Simulation summary

Within rev-vdW-DF2, the dissociation of adsorbed HCHO to adsorbed HCO and H on Mo(110) with 2.3 preadsorbed acetylacetonate ligands per nm² (1.75 nm² cell, acac: acetylacetonate) (remark: this method missed its lab check on clean surfaces' barriers; the layer rearranges into a higher form than its reference, and a lower one may exist; the layer has a lower arrangement that the search missed) is found to have a reverse activation energy relative to the separately adsorbed products of 0.74 eV.
Within optB88-vdW//rev-vdW-DF2, the reaction H2O* → OH* + H* on Rh(211) precovered with 1.7 hfac per nm² (1.78 nm² cell, hfac: hexafluoroacetylacetonate) (remark: the same calculation in rev-vdW-DF2 missed its lab check on clean surfaces' barriers; the layer has a lower arrangement that the search missed; counts from the reactant's rearranged layer; the search may have missed a lower arrangement of the layer) is found to have a reverse activation energy relative to the separately adsorbed products of 1.19 eV.
the elementary step SiF₄* → SiF₃* + F* on RuSi(110) (CsCl structure, Ru/Si termination) precovered with 14.4 Si nm⁻² (0.97 nm² surface supercell) was studied in rev-vdW-DF2 (remark: this method missed its lab check on clean surfaces' barriers; the surface itself rearranges), where its reverse activation energy relative to the separately adsorbed products equals 1.18 eV.
Si₃H₈(ad) → SiH₃SiHSiH₃(ad) + H(ad) on Ni/Si-terminated NiSi(111) precovered with CH₂CHCH₂ at 1.7 × 10¹⁴ cm⁻² (1.16 nm² surface supercell) was studied in RPBE//rev-vdW-DF2 (remark: getting through the layer probably has a higher barrier), where its reverse activation energy relative to the separately adsorbed products equals 1.54 eV and its Ea,app (from the gas-phase reactant) equals 0.65 eV.
Within RPBE//rev-vdW-DF2, the decomposition of SiHCl₃* to SiHCl₂* + Cl* over silicon-terminated tetragonal WSi₂(112) with preadsorbed bromine (6.4 atoms/nm²) (1.24 nm² surface supercell) (remark: the surface itself rearranges; the layer rearranges into a higher form than its reference, and a lower one may exist; the layer has a lower arrangement that the search missed; the barrier may be too high, as the path starts above the reactants' lowest state) is found to have a reverse activation energy relative to the separately adsorbed products of 1.65 eV.
Within optB88-vdW//rev-vdW-DF2, the reaction SiH₃CH₃* → CH₃* + SiH₃* on Si-terminated NbSi₂(101̄2) precovered with 7.8 CH₃O per nm² (1.53 nm² surface supercell) (remark: the same calculation in rev-vdW-DF2 missed its lab check on clean surfaces' barriers; the surface itself rearranges; the layer rearranges into a higher form than its reference, and a lower one may exist; only an estimate, as no saddle converged) is found to have a reverse activation energy relative to the separately adsorbed products of 1.48 eV and an Ea,app (from the gas-phase reactant) of 2.12 eV.
Within optB88-vdW//rev-vdW-DF2, the reaction H2* → 2 H* on Ru(0001) precovered with 2.5 (MeCp) per nm² (1.59 nm² cell) (remark: the same calculation in rev-vdW-DF2 missed its lab check on clean surfaces' barriers) is found to have a reverse activation energy relative to the separately adsorbed products of 0.81 eV and an Ea,app (from the gas-phase reactant) of -0.26 eV.
Within rev-vdW-DF2, SiH₃CH₃(ads) → CH₃(ads) + SiH₃(ads) on Si-terminated MoSi₂(112) (tetragonal phase) precovered with 1.8×10¹⁴ C₆H₆ per cm² (1.65 nm² surface supercell) (remark: this method missed its lab check on clean surfaces' barriers; an adsorbed state may be short-lived) is found to have a reverse activation energy relative to the separately adsorbed products of 2.16 eV.
Si₃H₈(ads) → SiH₃SiH₂SiH₂(ads) + H(ads) on acac-precovered (2.6 nm⁻²) Co/Si-terminated CoSi(100) (1.56 nm² cell, acac: acetylacetonate) was studied in RPBE//rev-vdW-DF2 (remark: the top lies below the separated reactants or products), where its reverse activation energy relative to the separately adsorbed products equals -0.41 eV and its Ea,app (from the gas-phase reactant) equals -0.26 eV.
the elementary step SiHCl₃* → SiHCl₂* + Cl* on the EtCp-precovered (3.4 per nm²) Si-terminated CoSi₂(111) surface (1.49 nm² surface supercell) was studied in rev-vdW-DF2 (remark: this method missed its lab check on clean surfaces' barriers; the layer rearranges into a lower form than its reference; the layer has a lower arrangement that the search missed; the barrier may be too high, as the path starts above the reactants' lowest state; the barrier may be too low, as DFT didn't follow the whole path), where its reverse activation energy relative to the separately adsorbed products equals 1.97 eV.
Within RPBE//rev-vdW-DF2, the reaction Al(CH3)3* → Al(CH3)2* + CH3* on Al/Ni-terminated NiAl(110) precovered with 2.4 dmap per nm² (1.64 nm² cell, dmap: 1-dimethylamino-2-propoxide) (remark: the layer rearranges into a higher form than its reference, and a lower one may exist; the layer rearranges into a lower form than its reference; the layer has a lower arrangement that the search missed; the saddle has no imaginary mode on a rigid slab) is found to have a reverse activation energy relative to the separately adsorbed products of 0.97 eV.
the reaction SiH₃CH₃* → SiH₂CH₃* + H* on Si-terminated Mo₃Si(110) precovered with 7.4 CH₃ per nm² (1.35 nm² surface supercell) was studied in r2SCAN+rVV10//rev-vdW-DF2 (remark: the same calculation in rev-vdW-DF2 missed its lab check on clean surfaces' barriers; the layer rearranges into a lower form than its reference; the layer has a lower arrangement that the search missed; the layer rearranges into a higher form than its reference, and a lower one may exist), where its reverse activation energy relative to the separately adsorbed products equals 0.69 eV.
the reaction SiH3CH3* → CH3* + SiH3* on Si-terminated IrSi(011) (axes b < a < c) precovered with 5.1 F per nm² (1.57 nm² surface supercell) was studied in optB88-vdW//rev-vdW-DF2 (remark: the same calculation in rev-vdW-DF2 missed its lab check on clean surfaces' barriers; the barrier may be too high, as the path starts above the reactants' lowest state; the surface itself rearranges; the layer rearranges into a higher form than its reference, and a lower one may exist), where its reverse activation energy relative to the separately adsorbed products equals 3.51 eV and its Ea,app (from the gas-phase reactant) equals 2.20 eV.
Within r2SCAN+rVV10//rev-vdW-DF2, the SiH₂Cl₂* → SiH₂Cl* + Cl* step on TaSi₂(101̄2) with Si termination and 9.2 Cl per nm² preadsorbed (1.53 nm² surface supercell) (remark: the same calculation in rev-vdW-DF2 missed its lab check on clean surfaces' barriers; the surface itself rearranges; the layer rearranges into a higher form than its reference, and a lower one may exist; an adsorbed state may be short-lived; the layer has a lower arrangement that the search missed; counts from the reactant's rearranged layer; the top may be too high, as its layer is in a higher form than the reactant's; may include a further rebuilding of the surface; the layer is metastable; only an estimate, as no saddle converged) is found to have a reverse activation energy relative to the separately adsorbed products of 1.52 eV.
the reaction Si2H6* → SiH3SiH2* + H* on Ir(211) precovered with 12.8 F per nm² (1.09 nm² cell) was studied in r2SCAN+rVV10//rev-vdW-DF2 (remark: the same calculation in rev-vdW-DF2 missed its lab check on clean surfaces' barriers; the layer rearranges into a higher form than its reference, and a lower one may exist; an adsorbate has partly split; an adsorbed state may be short-lived; the barrier may be too low, as DFT didn't follow the whole path; an earlier saddle may be higher), where its reverse activation energy relative to the separately adsorbed products equals 1.95 eV.
H loss from AlH(CH₃)₂* to give Al(CH₃)₂* and H* on the Al-terminated (100) facet of RuAl already carrying 16.7 O adatoms per nm² (1.07 nm² surface supercell) was studied in r2SCAN+rVV10//rev-vdW-DF2 (remark: the same calculation in rev-vdW-DF2 missed its lab check on clean surfaces' barriers; the surface itself rearranges; the layer rearranges into a lower form than its reference; an adsorbed state may be short-lived; the layer has a lower arrangement that the search missed; only an estimate, as no saddle converged), where its reverse activation energy relative to the separately adsorbed products equals 1.88 eV.
Within RPBE//rev-vdW-DF2, the Al(CH₃)₃* → Al(CH₃)₂* + CH₃* step on a mixed Al/Rh-terminated RhAl(110) slab carrying 3.0 co-adsorbed PF₃ per nm² (1.01 nm² surface supercell) is found to have a reverse activation energy relative to the separately adsorbed products of 0.76 eV and an Ea,app (from the gas-phase reactant) of 0.48 eV.
Within rev-vdW-DF2, the reaction Si2H6* → 2 SiH3* on Si-terminated PtSi(011) (axes b < a < c) precovered with 5.1 F per nm² (1.58 nm² surface supercell) (remark: this method missed its lab check on clean surfaces' barriers; only an estimate, as no saddle converged) is found to have a reverse activation energy relative to the separately adsorbed products of 2.45 eV, an Ea,app (from the gas-phase reactant) of 1.56 eV and a difference in gas-referenced transition-state energy between the covered and clean surfaces (covered − clean) of 1.36 eV.
the reaction HI* → H* + I* on Ni-terminated δ-Ni2Si(100) (axes b < a < c) precovered with 6.7 I per nm² (1.05 nm² surface supercell) was studied in RPBE//rev-vdW-DF2 (remark: the barrier may be too high, as the path starts above the reactants' lowest state; the saddle is mainly another motion than the bond's breaking), where its reverse activation energy relative to the separately adsorbed products equals 0.81 eV.
the dissociation of adsorbed SiHCl₃ into adsorbed SiHCl₂ and Cl on the Si-terminated C54-TiSi₂(111) surface precovered with 3.7 N(CH₃)₂/nm² (1.36 nm² surface supercell) was studied in rev-vdW-DF2 (remark: this method missed its lab check on clean surfaces' barriers; the layer rearranges into a higher form than its reference, and a lower one may exist; the barrier may be too high, as the path starts above the reactants' lowest state; the surface itself rearranges; only an estimate, as no saddle converged), where its reverse activation energy relative to the separately adsorbed products equals 1.38 eV.
Within RPBE//rev-vdW-DF2, the reaction Si3H8* → SiH3SiHSiH3* + H* on Si-terminated MnP-type RhSi(011) (axes b < a < c) precovered with 4.4 CH2CHCH2 per nm² (1.58 nm² cell) (remark: the layer rearranges into a higher form than its reference, and a lower one may exist; a pose with a barely broken bond is lower; an adsorbed state may be short-lived; the saddle has no imaginary mode on a rigid slab; the barrier may be too low, as DFT didn't follow the whole path) is found to have a reverse activation energy relative to the separately adsorbed products of 0.83 eV.
H loss from AlH(CH₃)₂* to give Al(CH₃)₂* and H* on the Al-terminated (110) facet of Al₃Ti already carrying 15.0 F adatoms per nm² (1.4 nm² surface supercell) was studied in optB88-vdW//rev-vdW-DF2 (remark: the same calculation in rev-vdW-DF2 missed its lab check on clean surfaces' barriers; the surface itself rearranges; the layer has a lower arrangement that the search missed; the saddle has no imaginary mode on a rigid slab; may include a further rebuilding of the surface), where its reverse activation energy relative to the separately adsorbed products equals 1.43 eV.